| crystal | space group | method | calculated VBM–CBM gap [eV] |
|---|---|---|---|
| Ta<sub>2</sub>V<sub>4</sub>O<sub>9</sub> | P-3c1 | HSE | 2.26 |
| Nb7S8 | P-6m2 | r²SCAN | 0.00 |
| Pt<sub>4</sub>InSn | Pmc2<sub>1</sub> | r²SCAN | 0.00 |
| Ge<sub>2</sub>SiAs<sub>4</sub> | I-4 | G0W0 with spin-orbit coupling | 0.47 |
| BaThN2 | P63/mmc | r²SCAN | 0.68 |
| SrAg2F8 | I422 | HSE | 3.60 |
| PbHf<sub>2</sub>O<sub>6</sub> | Pbcn | r²SCAN | 2.69 |
| Sr<sub>2</sub>Cd<sub>2</sub>SbAsF<sub>2</sub> | Pmma | an optimally tuned hybrid with spin-orbit coupling | 1.71 |